First-principles data

* Cd3HgTe4 [P-43m]: PBEsol+D3(BJ) energy of mixing ΔE_mix (reference states: CdTe and HgTe, both in space group F-43m) 2.718 meV/atom